Simulation summary

harmonic transition-state theory on optB88-vdW//rev-vdW-DF2 gives the elementary step H2O* + Cl* ⟶ HCl* + OH* on Cl-precovered Mo(110) at 5.3 Cl per nm² (simulation cell of 1.12 nm² in the surface plane) (remark: the same calculation in rev-vdW-DF2 missed its lab check on clean surfaces' barriers; the layer rearranges into a higher form than its reference, and a lower one may exist; the saddle has no imaginary mode on a rigid slab) a log10 of the forward rate constant in s⁻¹ (200 °C, per site at unit coverages) of 3.3, a log10 of the forward rate constant in s⁻¹ (300 °C, per site at unit coverages) of 5.0 and a log10 of the forward rate constant in s⁻¹ (400 °C, per site at unit coverages) of 6.2.
harmonic transition-state theory on rev-vdW-DF2 gives the reaction Rh(CO)2* → Rh(CO)* + CO* on Al/Rh-terminated RhAl(110) precovered with 5.9 Al(CH3) per nm² (1.01 nm² cell) (remark: this method missed its lab check on clean surfaces' barriers; the saddle has no imaginary mode on a rigid slab) a log10 of the forward rate constant in s⁻¹ (200 °C) of 7.8, a log10 of the forward rate constant in s⁻¹ (300 °C) of 8.7 and a log10 of the forward rate constant in s⁻¹ (400 °C) of 9.3.